Simulation summary

HSE06 gives SrCuF4 (I4/mcm) a calculated band-gap energy of 5.56 eV.

r2SCAN predicts that Ga<sub>5</sub>Au<sub>3</sub>Ca<sub>2</sub> (Cmc2<sub>1</sub>) has a calculated band-gap energy of 0.00 eV.